First-principles data

formula; space group; system; method; remark; result
a-TiSi₂O₆; -; reaction Si-O + H2O → Si-OH + H-O of one molecule with one Si-O bond, for one representative 1.61 Å Si–O bond, attacked Si coordinated by 4 O, leaving O by 2 Si, Si–O–Si angle 134°; r²SCAN+rVV10; "a learned potential made the glass; other bonds change too; the attacked bond doesn't fully break; counted from a lower form of the glass"; ΔE_ZPE for the reaction (starting from the free gas and the empty glass) 0.13 eV
cubic Y2O3; Ia-3; Al on Y's site, charge 0, C2 symmetry; r2SCAN; -; "mean Al–O distance (defect Al to 4 O neighbours) 1.871 Å; total spin moment m_spin 0 Bohr magnetons"
H₂ on Si(111) terminated by one Cl atom per surface Si atom; -; molecular adsorption, coverage 0.87 nm⁻²; r²SCAN+rVV10; -; "energy cost of deforming the surface to its adsorbed geometry 0.00 eV; deformation energy of the adsorbate 0.00 eV; interaction energy of the deformed adsorbate and surface -0.03 eV; adsorption energy contribution from nonlocal vdW correlation -0.02 eV; adsorption-induced change in zero-point energy 0.03 eV; highest harmonic wavenumber of the adsorbate 4410 cm-1"
monoclinic HfO2; P21/c; interstitial Ni, net spin 0 μB at charge +2 and 1 μB at charge +1; DD-r²SCAN + one-dimensional multiphonon theory with HSE06 coupling; "a lower electronic state was found; the host also self-traps holes; such values missed their lab check badly, and real capture can be far faster"; direct multiphonon-emission cross section for valence-band hole capture at 300 K, q = +1 1.7e-23 cm²
bilayer of GaSe-type Ga2SSe (S-Ga-Ga-Se from the bottom) on ZrS2 in AbC CbbC stacking; -; stacking order: bottom → top, anions: uppercase, in-plane lattices: strained to match; HSE06-D3(BJ) on r²SCAN+rVV10 geometries; not checked against measurements; potential step (top vacuum minus bottom vacuum) 309.0 mV
hydroxylated wurtzite ZnO(0001), with 5.6 bridging OH per nm²; -; "reaction O-H* + O-ZnCl* → (O)2Zn* + HCl (later ligand exchange; following O-H* + ZnCl2 → O-ZnCl* + HCl; the grafted Zn is bonded to one O and one OH of the surface), 1.08 nm² cell"; r²SCAN+rVV10; "the polar slab has an unscreened field; the saddle may be that of another motion"; ZPE correction to the activation barrier -0.11 eV
rearranged form of fluorinated hexagonal La₂O₃(0001), with F, after replacing 5.0 O per nm² by 2 F each; -; reaction O(surface) + F2(g) → 2 F(surface) + 1/2 O2(g), periodic surface cell, 1.20 nm² in area; HSE06//r²SCAN+rVV10; not checked against measurements; avg. reaction energy, zero to current coverage -5.40 eV
p(2×2)-O on Ir(111) at a quarter monolayer in fcc hollows; -; band of the antisymmetric Ir-O stretch of O bonded to two Ir and Ru (one mode per cell) at the reacting site after the step RuCp2 → Ru(C5H5)* + C5H5*, computational cell 1.0 nm² in area; PBEsol; "such values missed their lab check in r2SCAN+rVV10; the product may have lower forms"; vibrational frequency in the harmonic approximation 298 cm-1
the reaction BH3* → BH2* + H* on Mo(321) precovered with 3.0 (CH3)3CN per nm²; -; 1.67 nm² cell; rev-vdW-DF2; "not checked against measurements; the layer rearranges into a lower form than its reference; the layer has a lower arrangement that the search missed; the search may have missed a lower arrangement of the layer"; reaction energy with each species adsorbed separately -0.69 eV
atomic H adsorbed on Ru(0001) precovered with 1.9 cod per nm²; -; 1.59 nm² cell, cod: 1,5-cyclooctadiene; rev-vdW-DF2; -; smallest bond length between H of the adsorbate and Ru of the surface 1.90 Å
TiF4 adsorbed on Al-terminated Al3Ti(110) precovered with 5.7 C2H5 per nm²; -; 1.4 nm² cell; rev-vdW-DF2; "the surface itself rearranges; the layer rearranges into a higher form than its reference, and a lower one may exist; an adsorbed state may be short-lived"; "minimum Ti(ads)-Ti(surf) bond distance 2.58 Å; smallest bond length between Ti of the adsorbate and Al of the surface 2.78 Å; smallest bond length between F of the adsorbate and Al of the surface 1.85 Å; longest Ti-F bond length in the adsorbate 1.99 Å"
diamond-cubic Ge; Fd-3m; Te on Ge's site, charge +1, 1 unpaired electron, no free-carrier scattering; HSE06 (partly with r²SCAN force constants) + T-matrix and Boltzmann transport; "the same calculation in r2SCAN missed its lab check on dopants that give free carriers; leaves out scattering by the defect's spin or reorientation; from a small supercell, whose images affect the defect strongly"; "defect concentration for a 10% reduction in lattice thermal conductivity at 300 K 1e+19 cm⁻³; defect concentration for a 50% reduction in lattice thermal conductivity at 300 K 1.8e+20 cm⁻³"